First-principles data

According to DFT-r2SCAN, orthorhombic Cd5S4Se (Imm2, No. 44) has a cell parameter a of 4.195 Å, a lattice constant b of 20.99 Å, a unit-cell edge length c of 5.930 Å, a ρ of 4.893 g/cm³ and a mean nearest-neighbor separation of 2.556 Å.

At the DFT-PBE level, rhombohedral RhCo4Ni2 (R3m, No. 160) (biaxial ε∥ = +3%, (0001) plane) shows a cell parameter a of 2.625 Å, a unit-cell edge length c of 42.39 Å, a ρ of 8.983 g/cm³, a mean nearest-neighbor separation of 2.497 Å, a minimum first-shell coordination distance d_min of Rh of 2.614 Å and a maximum first-shell bond length around rhodium of 2.629 Å.

According to DFT-PBEsol, orthorhombic CdTiH3F3 (Pmmm, No. 47) (+1.2% uniaxial deformation along [010]) has a cell parameter a of 3.638 Å, a lattice constant b of 3.866 Å, a unit-cell edge length c of 8.629 Å, a ρ of 3.015 g/cm³, a mean nearest-neighbor separation of 1.849 Å and a minimum first-shell coordination distance d_min of Cd of 1.819 Å.

According to DFT-PBE, orthorhombic YAl2GaN4 (Cmmm, No. 65) (biaxial ε∥ = +3%, (010) plane) has a cell parameter a of 6.378 Å, a lattice constant b of 8.408 Å, a unit-cell edge length c of 3.233 Å, a ρ of 5.145 g/cm³, a mean nearest-neighbor separation of 2.070 Å and a minimum first-shell coordination distance d_min of N of 1.973 Å.

According to DFT-PBEsol, L10 NiFe (P4/mmm) has a cell parameter a of 2.474 Å, a unit-cell edge length c of 3.524 Å, a ρ of 8.818 g/cm³ and a mean nearest-neighbor separation of 2.474 Å. When NiFe (P4/mmm) is measured, a = 2.533, c = 3.582 Å (tetrataenite, X-ray diffraction). When NiFe (tetrataenite, P4/mmm) is measured, the density is 8.28 g/cm³.

According to DFT-PBE, trigonal Ge5Si3 (P3m1, No. 156) (biaxial ε∥ = +1%, (0001) plane) has a cell parameter a of 4.018 Å, a unit-cell edge length c of 13.01 Å, a ρ of 4.084 g/cm³, a mean nearest-neighbor separation of 2.433 Å, a minimum first-shell coordination distance d_min of Si of 2.417 Å and a maximum first-shell bond length around silicon of 2.451 Å.

According to DFT-PBEsol, orthorhombic Au2PbPSb (Amm2, No. 38) has a cell parameter a of 11.93 Å, a lattice constant b of 3.520 Å, a unit-cell edge length c of 12.00 Å, a ρ of 9.934 g/cm³, a mean nearest-neighbor separation of 2.486 Å and a minimum first-shell coordination distance d_min of Sb of 2.483 Å.

According to DFT-PBEsol, tetragonal TaNbAl6 (P4/mmm, No. 123) (biaxial ε∥ = +0.5%, (001) plane) has a cell parameter a of 3.845 Å, a unit-cell edge length c of 8.520 Å, a ρ of 5.744 g/cm³, a mean nearest-neighbor separation of 2.719 Å, a minimum first-shell coordination distance d_min of Al of 2.719 Å and a maximum first-shell bond length around aluminum of 2.874 Å.